{"compound": "Zr₅Sb₃S", "space_group": "#193", "system": "at the r2SCAN equilibrium geometry", "method": "LAK", "ρ₀λ product along a (constant mean free path approximation) [×10⁻¹⁶ Ω m²]": 32.9, "ρ₀λ product along c (constant mean free path approximation) [×10⁻¹⁶ Ω m²]": 15.9, "ρλ (constant λ, from direction-averaged σ) [×10⁻¹⁶ Ω m²]": 24.2}
{"compound": "zirconium phosphide ZrP", "space_group": "#225", "system": "at the r2SCAN equilibrium geometry", "method": "HSE", "ρ₀λ product (constant mean free path approximation) [×10⁻¹⁶ Ω m²]": 9.54}
{"compound": "zirconium nickel phosphide ZrNiP₂", "space_group": "#129", "system": "at the r2SCAN equilibrium geometry", "method": "HSE", "ρ₀λ product along a (constant mean free path approximation) [×10⁻¹⁶ Ω m²]": 14.1, "ρ₀λ product along c (constant mean free path approximation) [×10⁻¹⁶ Ω m²]": 49.9, "ρλ (constant λ, from direction-averaged σ) [×10⁻¹⁶ Ω m²]": 18.6}
{"compound": "yttrium rhodium silicide Y₄Rh₉Si₅", "space_group": "#166", "system": "at the r2SCAN equilibrium geometry", "method": "GGA-PBEsol", "ρ₀λ product along a (constant mean free path approximation) [×10⁻¹⁶ Ω m²]": 30.4, "ρ₀λ product along c (constant mean free path approximation) [×10⁻¹⁶ Ω m²]": 11.4, "ρλ (constant λ, from direction-averaged σ) [×10⁻¹⁶ Ω m²]": 19.5}
{"compound": "hexagonal HfRuP", "method": "LAK", "remark": "not checked against measurements; the lattice has imaginary phonons at 295 K in one or more functionals", "ρ₀λ product along a (constant mean free path approximation) [×10⁻¹⁶ Ω m²]": 32.6, "ρ₀λ product along c (constant mean free path approximation) [×10⁻¹⁶ Ω m²]": 8.07, "directionally averaged resistivity–mean free path product, constant-λ approximation [×10⁻¹⁶ Ω m²]": 16.2}
{"compound": "nickel silicide NiSi₂", "space_group": "#225", "method": "TASK", "remark": "not checked against measurements", "ρ₀λ product (constant mean free path approximation) [×10⁻¹⁶ Ω m²]": 15.4}
{"compound": "ε-Ti2N", "space_group": "P42/mnm", "method": "RPBE", "remark": "not checked against measurements", "ρ₀λ product along a (constant mean free path approximation) [×10⁻¹⁶ Ω m²]": 20.2, "ρ₀λ product along c (constant mean free path approximation) [×10⁻¹⁶ Ω m²]": 7.67, "directionally averaged resistivity–mean free path product, constant-λ approximation [×10⁻¹⁶ Ω m²]": 13.1}
{"compound": "Lu-Ni compound LuNi", "space_group": "#62", "system": "structure optimized with r2SCAN, axes chosen so that a > c > b", "method": "r²SCAN + spin-orbit coupling", "ρ₀λ product along a (constant mean free path approximation) [×10⁻¹⁶ Ω m²]": 13.4, "product of bulk resistivity and electron mean free path for current along b, with constant mean free path [×10⁻¹⁶ Ω m²]": 10.5, "ρ₀λ product along c (constant mean free path approximation) [×10⁻¹⁶ Ω m²]": 26.2, "ρλ (constant λ, from direction-averaged σ) [×10⁻¹⁶ Ω m²]": 14.4}